Simulation summary

| Crystal | System | Theory | Remark | Minimum Mg-Al distance [angstrom] | min. Mg-Mg interatomic distance, d_min [angstrom] | Additional expansion perpendicular to the boundary plane vs. the clean boundary [angstrom] |
|---|---|---|---|---|---|---|
| Mg at the Σ3 (111)[1-10] symmetric tilt grain boundary (coherent twin) in fcc Al | substituting for Al, 7.24 solute atoms per nm² | DFT-r2SCAN | the solute's site lies off the boundary plane | 2.82 | 2.82 | 0.21 |